Calculated properties

We ran r²SCAN on an O atom (bonded to 3 Ga; 2.90 Å from the defect) at an O vacancy with one H 2.2 Å away (charge -1; as H on metal; the missing O was bonded to 3 Ga; the metals nearest to the vacant site are Ga at 1.5 Å, Ga at 1.6 Å, Ga at 2.2 Å, In at 3.2 Å and Ga at 3.4 Å) in amorphous In-Ga oxide (In:Ga = 1:5) (remark: such values missed their lab check; a learned potential made the glass; metals trap two of the electrons, and in HSE06 such forms are almost never as stable as charge +1) and found that its C_Q (e²qQ/h) of ¹⁷O is 6.05 MHz and its EFG tensor asymmetry is 0.36.
We ran GGA-PBEsol on the band of the bend of OH bonded to Si (mixed with the Si-O stretch of OH bonded to Si; the higher in wavenumber of 2 such; one mode per cell) at the reacting site after the step O-HfI3* + H2S → O-HfI2(SH)* + HI (earlier: HfI4 binds at O-H and loses I as HI) on SiO2(101) (α-cristobalite, 4.9 single silanols/nm²) (1.6 nm² per periodic cell) (remark: not checked against measurements; the product may have lower forms) and found that its per-cell infrared absorption intensity for light polarized normal to the surface is 200 km/mol.
We ran PBEsol ΔSCF on r2SCAN+rVV10 geometries on a Cl atom (bonded to H, and to Hf of the surface; donating an H bond to F) of intact adsorbed HCl on amorphous HfO2 surface with F at an areal density of 6.7 atoms/nm² (adsorption density 0.84 nm⁻²) (remark: not checked against measurements; one small patch, and a learned potential made the glass; the surface is metastable, as it has a lower form; at best metastable, as a reacted form is lower) and found that its Cl 2p3/2 binding energy shift relative to Cl bonded to H in gas-phase HCl is -0.53 eV.
When a C atom (in C4F5; bonded to 2 C, and to Si of the surface) of reacted hexafluorobutadiene (split into C4F5 (on Si) and F (on Si)) on silicon (100) surface in the 2×1 reconstruction with one fluorine atom bonded to each dimer atom (adsorption density 0.85 nm⁻²) is calculated with PBEsol ΔSCF on r2SCAN+rVV10 geometries (remark: not checked against measurements; other products may be lower), the C 1s XPS binding-energy shift vs. the C with 2 C and F neighbors in gas-phase C4F6 is -3.31 eV.
When Ti migration by the vacancy mechanism in RuSi (Pm-3m) (on Si's site, paired with a vacancy of Si) is calculated with r²SCAN, the Q_Bader(Ti), lowest-energy state is 1.49 e, the magnetic moment of Ti in the lowest-energy state is 0 Bohr magnetons, the relaxation volume Ω_rel of the lowest-energy state is -3.0 Å^3, the shortest Ti-Ru distance in the lowest-energy state is 2.52 angstrom and the shortest Ti-Si distance in the lowest-energy state is 2.88 angstrom.
We ran r2SCAN ΔSCF on r2SCAN+rVV10 geometries on a Cl atom (bonded to Hf; accepting an H bond from O; one of 3 alike) of intact adsorbed HfCl4 on amorphous Ta2O5 with 4.7 OH per nm² (coverage 0.79 per nm²) (remark: not checked against measurements; one small patch, and a learned potential made the glass; the surface is metastable, as it has a lower form) and found that its Cl 2p3/2 binding energy shift relative to Cl bonded to Hf in gas-phase HfCl4 is -3.06 eV, its Cl 2p3/2 binding-energy shift excluding final-state relaxation, relative to Cl bound to Hf in gaseous HfCl4 is -1.88 eV and its final-state relaxation contribution to the Cl 2p3/2 chemical shift from chlorine bonded to hafnium in the free HfCl4 molecule is -1.18 eV.
When a wurtzite-type Al0.67Sc0.33N(0001) capacitor with Ti-terminated TiN(111) electrodes at zero bias (8 cation planes thick, ordered alloy with zigzag chains of the rarer cation, rock-salt TiN strained to fit the film, abrupt single-domain model, polarized from bottom to top, with one added N atom in the layer of cation plane 4 from the bottom, one per 55 Å², neutral cell, planes counted from the interface that the polarization points away from) is calculated with r2SCAN+rVV10 (remark: not checked against measurements; the electrode is strained by up to 5.6%), the average Bader charge of the cations in cation plane 1 is 2.16 e, the average Bader charge of the cations in cation plane 2 is 2.22 e, the average Bader charge of the cations in cation plane 3 is 2.23 e, the average Bader charge of the cations in cation plane 4 is 2.22 e, the average Bader charge of the cations in cation plane 5 is 2.23 e and the average Bader charge of the cations in cation plane 6 is 2.23 e.
When O-covered ZrN(100) at a coverage of 4.8 O atoms/nm², starting from the clean surface (0.84 nm² slab cell) is calculated with r2SCAN+rVV10 (remark: a rebuilt layer, which a real surface needn't reach), the ⟨q_Bader⟩ before modification, surface Zr sites taking up 2 added O is 1.99 e, the ⟨q_Bader⟩ after modification, surface Zr coordinated by 2 added O is 2.41 e, the mean Zr–N back-bond length before modification, for back bonds that stay intact, surface Zr bonded to 2 of the added O is 2.293 angstrom and the mean Zr–N back-bond length after modification, intact back bonds of surface Zr bonded to 2 added O is 2.067 angstrom.
We ran B2GP-PLYP-D3(BJ)//ωB97X-D3(BJ) on the gas-phase ion-pair formation e⁻ + BMe2(tBu) → BMe2⁺ + tBu⁻ + e⁻ (remark: not checked against measurements) and found that its thermochemical threshold at 0 K is 10.03 eV.
We ran harmonic transition-state theory on optB88-vdW//rev-vdW-DF2 on the reaction AlH(CH3)2* → AlH(CH3)* + CH3* on Al-terminated Al3Ti(110) precovered with 15.0 F per nm² (1.4 nm² cell) (remark: the same calculation in rev-vdW-DF2 missed its lab check on clean surfaces' barriers; the surface itself rearranges; the layer rearranges into a lower form than its reference; the layer has a lower arrangement that the search missed; the barrier may be too high, as the path starts above the reactants' lowest state; the saddle has no imaginary mode on a rigid slab; the layer rearranges into a higher form than its reference, and a lower one may exist; may include a further rebuilding of the surface; the saddle is mainly another motion than the bond's breaking) and found that its log10 of the reverse rate constant in s⁻¹ at 300 °C, per site at unit coverages is -14.6.
When a rhenium-on-indium substitution in Al1 As4 In3 (No. 215) (alloy with ordered site occupancies) is calculated with DD-RSH-CAM (remark: spin-orbit coupling matters here, and is left out; less sure for a partly filled d or f shell; a charge may not be stable), the (+/2+) double donor level above the valence band is 0.17 eV and the (+/2+) double donor level below the conduction band is 0.99 eV.
When molybdenum in an interstitial position in wurtzite gallium mononitride (charge +2, spin 1, about Cs symmetry, nucleus: N with 3 Ga at 1.93 to 1.96 Å and 1 Mo at 2.08 Å, 2.08 Å from the atom with the most spin) is calculated with HSE, the ¹⁴N principal hyperfine coupling constant (smallest in magnitude) is 2.83 MHz, the ¹⁴N A-tensor eigenvalue of intermediate magnitude is -2.84 MHz, the ¹⁴N hyperfine A-tensor eigenvalue with the largest absolute value is 2.87 MHz and the core contribution to A_iso(¹⁴N) is -3.32 MHz.